## C14H17F2NO4 (space group P-1, triclinic)
r2SCAN meta-GGA results
E_g (r2SCAN, no SOC): 4.18 eV

## ordered Mg0.75Cd0.25Po (space group P-43m, cubic)
r2SCAN+rVV10 results
EFG V_zz (Mg): -0.092 ×10²¹ V/m²
η of the EFG at Mg: 0.00
modulus of the magnesium nuclear quadrupole coupling e²Qq/h: 0.443 MHz
maximum magnesium nuclear quadrupole resonance (NQR) frequency: 0.133 MHz
EFG V_zz (Cd): 0.00 ×10²¹ V/m²
EFG V_zz (Po): 21.7 ×10²¹ V/m²

## Na2CoTiF8 (space group Cmmm, orthorhombic)
r2SCAN+U results
computed minimum direct energy gap: 2.34 eV

## Na5LiCl6 (space group C2/m, monoclinic)
r2SCAN + SOC results
spin splitting of the valence band: 0.00 meV
spin-splitting parameter α of the valence band: 0.00 eV Å
conduction-band spin splitting: 0.00 meV
coefficient α of the linear-in-k spin splitting in the conduction band: 0.00 eV Å

## BaMg7Ag5 (space group Imm2, orthorhombic)
r2SCAN meta-GGA results
shortest Ag–Ag distance: 2.81 Å
minimum Mg–Ag interatomic distance: 2.84 Å
shortest Mg–Mg distance: 2.98 Å
minimum Ba–Mg interatomic distance: 3.37 Å

## Zr4NiP (space group P4/mcc, tetragonal)
r2SCAN meta-GGA results
absorption cross section per particle volume (C_abs/V) for a small sphere immersed in water, 400 to 700 nm: 15 μm²/μm³
absorption cross section per particle volume (C_abs/V) for a small sphere immersed in water, 700 to 1350 nm: 4.8 μm²/μm³

## Ti3V3Sb2 (space group R32, rhombohedral), recoil-free γ-ray resonance absorption by antimony-121
r2SCAN meta-GGA results
chemical isomer shift of antimony with respect to InSb: 3.21 mm/s
Sb quadrupole coupling constant: -0.23 mm/s
EFG V_zz (Sb): 0.53 ×10²¹ V/m²
η of the EFG at Sb: 0.85

## Ca2FeNb2O8 (space group C2/c, monoclinic)
r2SCAN+U results
site-resolved magnetic moment (Fe): 3.43 Bohr magnetons

## TaSBr (space group F-43m)
r2SCAN meta-GGA results
Bader partial charge averaged over Ta sites: 1.59 e
Bader partial charge averaged over S sites: -0.97 e
Bader partial charge averaged over Br sites: -0.62 e

## CuVTe2 (space group P21/m, monoclinic)
r2SCAN meta-GGA results
elastic constant C46: -3.7 GPa

## Mg3PdCu (space group Cmcm, orthorhombic)
r2SCAN meta-GGA results
minimum Mg–Pd interatomic distance: 2.69 Å
minimum Mg–Cu interatomic distance: 2.71 Å

## RbAuUTe3 (space group Cmcm)
r2SCAN+rVV10 results
centroid of the occupied U 5f PDOS (E_VBM = 0): -0.60 eV
number of electrons in occupied 5s states per Te atom: 1.7
centroid of the occupied Te 5s PDOS (E_VBM = 0): -10.84 eV
number of electrons in occupied 5p states per Te atom: 4.5
centroid of the occupied Te 5p PDOS (E_VBM = 0): -2.28 eV